Calculated properties

* bulk solid InF3 in R-3c, etch reaction InF3(s) + 3 Hhfac(g) → In(hfac)3(g) + 3 HF(g): HSE06-D3(BJ)//r2SCAN+rVV10 (remark: only r2SCAN+rVV10 has a lab check's verdict) overall reaction energy per atom removed 1.42 eV
* sixfold-coordinated site on GaF3(01-12), reaction Ga* + 3 F* + CH4(g) → Ga vacancy + GaF2(CH3)(g) + HF(g) at a top Ga atom (originally bonded to 6 F), 2.01 nm² supercell: ωB97M-V//r2SCAN+rVV10 (remark: r2SCAN+rVV10 missed its lab check on which materials etch) overall reaction energy per atom removed 4.87 eV
* fluorine-passivated β-Ga2O3(010) with 11.6 fluorine atoms per nm², reaction Ga* + 3 F* + 3 H2O(g) → Ga vacancy + Ga(OH)3(g) + 3 HF(g) at a top Ga atom (originally bonded to 3 F and 2 O), 1.37 nm² supercell: ωB97M-V//r2SCAN+rVV10 (remark: r2SCAN+rVV10 missed its lab check on which materials etch; the surface is metastable, as it has a lower form) overall reaction energy per atom removed 5.55 eV
* chlorinated monoclinic HfO2(-111), with 9.2 Cl per nm², reaction Hf* + 4 Cl* + PEt3(g) → Hf vacancy + HfCl4(PEt3)(g) at a top Hf atom (originally bonded to 4 O and 3 Cl), 1.31 nm² cell: HSE06-D3(BJ)//r2SCAN+rVV10 (remark: not checked against measurements; includes the strain of a crowded layer; may include a rearrangement of the surface) overall reaction energy per atom removed 0.68 eV
* β-ZrF4(100) surface, reaction Zr* + 4 F* + 4 Hhfac(g) → Zr vacancy + Zr(hfac)4(g) + 4 HF(g) at a top Zr atom (originally bonded to 6 F), 1.54 nm² supercell: RPBE//r2SCAN+rVV10 (remark: r2SCAN+rVV10 missed its lab check on which materials etch) overall reaction energy per atom removed 2.05 eV
* fluorinated bixbyite In2O3(111), with 3.4 F per nm², reaction In* + 3 F* + 3 Si(CH3)3(OCH3)(g) → In vacancy + In(OCH3)3(g) + 3 SiF(CH3)3(g) at a top In atom (originally bonded to 3 O and 3 F), 1.78 nm² cell: HSE06-D3(BJ)//r2SCAN+rVV10 (remark: r2SCAN+rVV10 missed its lab check on which materials etch) overall reaction energy per atom removed 5.65 eV
* amorphous AlF3, reaction Al* + 3 F* + Sn(acac)2(g) → Al vacancy + AlF2(acac)(g) + SnF(acac)(g) at a top Al atom (originally bonded to 5 F), 1.39 nm² supercell: rev-vdW-DF2//r2SCAN+rVV10 (remark: r2SCAN+rVV10 missed its lab check on which materials etch; one site of one small amorphous model) overall reaction energy per atom removed 2.39 eV
* bulk solid ZrF4 in C2/c, etch reaction ZrF4(s) + Htfac(g) → ZrF3(tfac)(g) + HF(g) (tfac = trifluoroacetylacetonate): rev-vdW-DF2//r2SCAN+rVV10 (remark: only r2SCAN+rVV10 has a lab check's verdict) overall reaction energy per atom removed 1.88 eV
* pristine α-Al2O3(0001), reaction Al* + 3 HCl(g) + TMEDA(g) → Al vacancy holding 3 H + AlCl3(TMEDA)(g) (TMEDA = tetramethylethylenediamine) at a top Al atom (originally bonded to 3 O), 1.37 nm² supercell: rev-vdW-DF2//r2SCAN+rVV10 (remark: not checked against measurements) overall reaction energy per atom removed -2.91 eV
* ZnF2(110), reaction Zn* + 2 F* + H2(g) → Zn vacancy + ZnHF(g) + HF(g) at a top Zn atom (originally bonded to 5 F), 1.65 nm² cell: HSE06-D3(BJ)//r2SCAN+rVV10 (remark: r2SCAN+rVV10 missed its lab check on which materials etch) overall reaction energy per atom removed 3.74 eV
* bulk MgF2 in P42/mnm, etch reaction MgF2(s) + CH4(g) → MgF(CH3)(g) + HF(g): ωB97M-V//r2SCAN+rVV10 (remark: only r2SCAN+rVV10 has a lab check's verdict) overall reaction energy per atom removed 6.14 eV
* bulk solid LaF3 in P-3c1, etch reaction LaF3(s) + 2 CO(g) → LaF3(CO)2(g): HSE06-D3(BJ)//r2SCAN+rVV10 (remark: only r2SCAN+rVV10 has a lab check's verdict) overall reaction energy per atom removed 3.79 eV